AlN(10-10) terminated by one F per top Al and one H per top N, with 2.2 N/nm² substituted by 3 F apiece, 0.93 nm² cell by HSE06//r²SCAN+rVV10 (remark: a rebuilt layer, which a real surface needn't reach) -> E_vac(modified) − E_vac(unmodified), each relative to the potential deep in the slab 0.29 eV